DFT results

La on Ge's site in cristobalite-like GeSe2 [I-42d] was studied in HSE06, where its closest lanthanum–selenium distance, charge state +1 equals 2.83 angstrom, its lanthanum displacement from the lattice site in the +1 charge state equals 2.19 angstrom, its closest lanthanum–selenium distance, charge state 0 equals 2.82 angstrom, its lanthanum displacement from the lattice site in the 0 charge state equals 1.69 angstrom, its closest lanthanum–selenium distance, charge state -1 equals 2.83 angstrom and its lanthanum displacement from the lattice site in the -1 charge state equals 1.13 angstrom. La on Mo's site in 2H-MoSe2 [P63/mmc] was studied in DD-RSH-CAM, where its closest lanthanum–selenium distance, charge state 0 equals 2.81 angstrom, its lanthanum displacement from the lattice site in the 0 charge state equals 0.02 angstrom, its closest lanthanum–selenium distance, charge state -1 equals 2.81 angstrom, its lanthanum displacement from the lattice site in the -1 charge state equals 0.01 angstrom, its closest lanthanum–selenium distance, charge state -2 equals 2.80 angstrom and its lanthanum displacement from the lattice site in the -2 charge state equals 0.01 angstrom. Substitutional La on the Cd site (LaCd) in wurtzite CdSe [P63mc, hexagonal] was studied in HSE06, where its closest lanthanum–selenium distance, charge state +1 equals 2.86 angstrom and its lanthanum displacement from the lattice site in the +1 charge state equals 0.46 angstrom. Within HSE06, substitutional La on the Ge site (LaGe) in orthorhombic GeSe is found to have a closest lanthanum–selenium distance, charge state +1 of 2.96 angstrom and a lanthanum displacement from the lattice site in the +1 charge state of 0.63 angstrom.